We ran rVV10 on a sheet of MnSeF in P3m1 (1 layer) and found that its formation energy is -1.15 eV per atom.
When the (10-10) surface of CaCuSn in P-62m (6.4 Å film) is calculated with vdW-DF3-opt2, the density of states within about 0.2 eV of the Fermi level is 0.674 states/eV per atom.
When Ga3Al2P4Sb in Imm2 is calculated with PBEsol, the bulk modulus is 77 GPa.
We ran GW (G₀W₀@PBEsol) on the (100) surface plane of LaTl5S4 in C2/m (16.6 Å thick film) and found that its theoretical smallest direct gap is 2.138 eV.
When V_Nb^0 in FeNbF6 in Fm-3m (32-atom simulation cell) is calculated with r2SCAN (remark: doubtful: the result may have an error that comes from the set-up or the analysis), the largest spin moment on one atom is 3.784 μB.
We ran r2SCAN on the (10-10) surface of Ti2NiAl3 in P63/mmc (13.2 Å film) (remark: doubtful) and found that its surface energy is 1.81 J/m².
We ran r2SCAN on Si substituting for Al (site 2 of 3) in Ga2Al3N2P3 in P1 (1 in 9) (remark: doubtful) and found that its substitution energy is 1.51 eV.
When Sr2Mg5In3 in P-4m2 is calculated with optB88-vdW (remark: doubtful), the density of states within about 0.4 eV of the Fermi level is 0.495 states/eV per atom.
We ran r2SCAN on the (10-11) surface plane of Au7Ag6 in R-3m (9.3 Å thick film) (remark: doubtful: the k-mesh, or the interpolation on it, may be too coarse) and found that its density of states within about 0.2 eV of the Fermi level is 0.243 states/eV per atom.
We ran mBEEF on Zr2Ir6B in Fm-3m and found that its volume is 14.2 Å³ per atom.
We ran HSE06 on Rh_Sc^0 (site 1 of 2) in Sc2Rh4ZnGa in P4/mmm (32 atoms per supercell, pure elements as reference) (remark: doubtful: it includes the strain energy of another functional's geometry) and found that its formation energy is 3.24 eV.
We ran BEEF-vdW on the (10-10) surface plane of Os2B3 in P63/mmc (10.1 Å thick film) and found that its work function is 5.42 eV.